Computed values

Compound, Symmetry, Theory, Result, measured
cubic sodium metatantalate, -, DFT (r2SCAN), electronic dielectric constant 4.65; wavenumber of the softest optical phonon -75 cm⁻¹; wavenumber of the highest vibrational mode at the Brillouin zone center with TO–LO splitting 874 cm⁻¹, -
Zr3SnO8, "P2, #3", DFT (r2SCAN), electronic dielectric constant 4.56; frequency of the softest optical mode at the Brillouin-zone center 125 cm⁻¹; wavenumber of the highest vibrational mode at the Brillouin zone center with TO–LO splitting 768 cm⁻¹; average polar-mode frequency ⟨ω⟩ 217 cm⁻¹, -
K4Po3, "P63mc, #186", DFT (r2SCAN), electronic dielectric constant 5.10, -
BaHfN2, "P4/nmm, #129", DFT (r2SCAN), electronic dielectric constant 6.50; frequency of the softest optical mode at the Brillouin-zone center 71 cm⁻¹; wavenumber of the highest vibrational mode at the Brillouin zone center with TO–LO splitting 748 cm⁻¹; average polar-mode frequency ⟨ω⟩ 98 cm⁻¹, -
Y2BeO4, Pnma, DFT (r2SCAN), electronic dielectric constant 3.52; frequency of the softest optical mode at the Brillouin-zone center 75 cm⁻¹; wavenumber of the highest vibrational mode at the Brillouin zone center with TO–LO splitting 1091 cm⁻¹; average polar-mode frequency ⟨ω⟩ 215 cm⁻¹, -
PbLa2S4, Cc, DFT (r2SCAN), electronic dielectric constant 8.59, -
WO3 (tungstia), "Cc, #9", hybrid DFT (HSE06), electronic dielectric constant 3.97; frequency of the softest optical mode at the Brillouin-zone center 71 cm⁻¹; wavenumber of the highest vibrational mode at the Brillouin zone center with TO–LO splitting 1033 cm⁻¹; largest principal Born effective charge of W 11.94 e; refractive index for light polarised along the slowest principal axis 2.01, WO3 (P21/c): electronic permittivity = 5 (300 K)
NaBe4P3, "P-3m1, #164", DFT (r2SCAN), electronic dielectric constant 7.76, -
ordered LiI0.5Br0.5, "P4/nmm, #129", DFT (r2SCAN), electronic dielectric constant 3.52, -
Li3InTe2I2, R-3m, DFT (r2SCAN), electronic dielectric constant 6.69, -
SiNCl, "Pmmn, #59", DFT (r2SCAN), electronic dielectric constant 3.92, -
AgNbO3 (silver metaniobate), "C2/m, #12", DFT (r2SCAN), electronic dielectric constant 4.72; frequency of the softest optical mode at the Brillouin-zone center 48 cm⁻¹; wavenumber of the highest vibrational mode at the Brillouin zone center with TO–LO splitting 866 cm⁻¹; average polar-mode frequency ⟨ω⟩ 124 cm⁻¹, -
Ba2SrI6, "I4/mmm, #139", DFT (r2SCAN), electronic dielectric constant 3.62, -
PbBi2O3(TeO3), "Cmc21, #36", DFT (r2SCAN), electronic dielectric constant 5.74; frequency of the softest optical mode at the Brillouin-zone center 32 cm⁻¹; wavenumber of the highest vibrational mode at the Brillouin zone center with TO–LO splitting 704 cm⁻¹; average polar-mode frequency ⟨ω⟩ 75 cm⁻¹, -
Sr3Zn3Sb4, "I-43d, #220", DFT (r2SCAN), electronic dielectric constant 18.33, -
RbNa3Mg4F12, R3, DFT (r2SCAN), electronic dielectric constant 1.96; wavenumber of the softest optical phonon 61 cm⁻¹; wavenumber of the highest vibrational mode at the Brillouin zone center with TO–LO splitting 580 cm⁻¹; Na vibrational wavenumber (in phase with its own images) 160 cm⁻¹, -
LiNd3SiSe4S3, "P63, #173", DFT (r2SCAN), electronic dielectric constant 7.06, -
Na3SCl, "P63mc, #186", DFT (r2SCAN), electronic dielectric constant 2.63, -
NaAlSe2, "I-42d, #122", DFT (r2SCAN), electronic dielectric constant 4.31; frequency of the softest optical mode at the Brillouin-zone center 63 cm⁻¹; wavenumber of the highest vibrational mode at the Brillouin zone center with TO–LO splitting 415 cm⁻¹; average polar-mode frequency ⟨ω⟩ 143 cm⁻¹, -
AlTaO4, P3121, DFT (r2SCAN), electronic dielectric constant 2.66, -
KN3 (potassium azide), "R-3m, #166", DFT (r2SCAN), electronic dielectric constant 2.53; frequency of the softest optical mode at the Brillouin-zone center 82 cm⁻¹; wavenumber of the highest vibrational mode at the Brillouin zone center with TO–LO splitting 2182 cm⁻¹, KN3 (I4/mcm): electronic permittivity = 2.3
KSbP2Se6, "P21, #4", DFT (r2SCAN), electronic dielectric constant 7.46, -
CsCdF3 (caesium cadmium fluoride), "P63/mmc, #194", DFT (r2SCAN), electronic dielectric constant 2.26; frequency of the softest optical mode at the Brillouin-zone center 33 cm⁻¹; wavenumber of the highest vibrational mode at the Brillouin zone center with TO–LO splitting 514 cm⁻¹, -
ordered CuPSe0.5S0.5, "Cc, #9", DFT (r2SCAN), electronic dielectric constant 12.59; frequency of the softest optical mode at the Brillouin-zone center 66 cm⁻¹; wavenumber of the highest vibrational mode at the Brillouin zone center with TO–LO splitting 471 cm⁻¹; reciprocal effective permittivity for polarons (1/ε∞ − 1/ε0) 0.0071, -
avogadrite (KBF4), Pnma, DFT (r2SCAN), electronic dielectric constant 1.85, -
LiTaF6 (lithium hexafluorotantalate), "R-3, #148", DFT (r2SCAN), electronic dielectric constant 2.12; frequency of the softest optical mode at the Brillouin-zone center 79 cm⁻¹; wavenumber of the highest vibrational mode at the Brillouin zone center with TO–LO splitting 703 cm⁻¹, -
SrO2 (strontium dioxide), "I4/mmm, #139", DFT (r2SCAN), electronic dielectric constant 3.10; frequency of the softest optical mode at the Brillouin-zone center 111 cm⁻¹; wavenumber of the highest vibrational mode at the Brillouin zone center with TO–LO splitting 933 cm⁻¹; frequency of the softest polar mode 170 cm⁻¹; static birefringence 0.51, -
GeIBr, Pnma, DFT (r2SCAN), electronic dielectric constant 5.95; frequency of the softest optical mode at the Brillouin-zone center -37 cm⁻¹; wavenumber of the highest vibrational mode at the Brillouin zone center with TO–LO splitting 188 cm⁻¹, -
HgBF4, "C2/m, #12", hybrid DFT (HSE06), electronic dielectric constant 2.30; frequency of the softest optical mode at the Brillouin-zone center -17 cm⁻¹; wavenumber of the highest vibrational mode at the Brillouin zone center with TO–LO splitting 1197 cm⁻¹, -
BaGa2SiS6, "P1, #1", DFT (r2SCAN), electronic dielectric constant 5.20, -
CaI3(SCN), "P-1, #2", DFT (r2SCAN), electronic dielectric constant 5.23, -
BiSbSe2S, "Pnma, #62", DFT (r2SCAN), electronic dielectric constant 13.27, -